Simulation summary

Formula & Space group & Theory & CBM effective mass [m₀] \\
\hline
Mg4O9Sb2 & P-1, triclinic & DFT (r2SCAN) & 0.45 \\
Cr2CuO8Sr & P-1, triclinic & DFT (r2SCAN) & 12.00 \\
Na2Zn3F8 & C2/m & DFT (r2SCAN) & 0.56 \\
DyN4Sm2Y & P2/m, monoclinic & DFT (r2SCAN) & 0.17 \\
Sr5Cr2N7 & P-1 & DFT (r2SCAN) & 2.30 \\
LiUI4 & C2/m & r2SCAN+rVV10 & 0.99 \\
alpha-lead fluoride & - & DFT (r2SCAN) & 0.89 \\
I2SiY2 & R-3m, rhombohedral & r2SCAN+rVV10 & 0.35 \\